Simulation summary

monoclinic HfO2 (P21/c), C on O's site next to interstitial H, charge 0, spin 1/2, on the O site with 3 Hf at a mean 2.08 Å, about C1 symmetry, nucleus: C with 1 H at 1.10 Å and 3 Hf at 2.18 to 2.30 Å, part of the defect and with the most spin
functional: PBEsol on HSE06 geometries
remark: this charge is never the stable one
A$_{iso}$(¹³C): 43.9 MHz
¹³C anisotropic hyperfine parameter b (A∥ = a + 2b): 58.5 MHz
net unpaired spin inside the atomic Voronoi polyhedron: 0.634 electrons